First-principles data

HSE06 predicts that a nanosheet of Hf2TiSe6 has an ionization potential of 5.97 eV.